Formula  Space group  Method  Remark  Enthalpy of mixing ΔH_mix from the C2 end members Cu2HgGeS2Se2 and Cu2HgSiS2Se2 [meV/atom]
ordered Cu2HgSi0.5Ge0.5S2Se2  P1, triclinic  PBEsol+D3(BJ)  doubtful: it includes the strain energy of another functional's geometry  1.453